DFT results

orthorhombic ordered Na0.5Li0.5YF4 (Cmcm), neutral F vacancy (VF) (next to 1 Li, 1 Na and 2 Y), 24-atom cell, from the pure elements by PBEsol → defect formation energy 6.56 eV